Crystal & System & Functional & Remark & E − E(AbbA BccB), or H − H(AbbA BccB) [meV per unit cell] & Distance from the top atomic plane of the lower layer to the bottom atomic plane of the upper layer [angstrom] \\
\hline
parallel-stacked bilayer GaSe (AbbA AbbA) & out-of-plane pressure of 8 GPa, stacking labeled bottom to top, anions in uppercase & rev-vdW-DF2 & not checked against measurements; sensitive to the choice of valence shells & 470.51 & 3.209 \\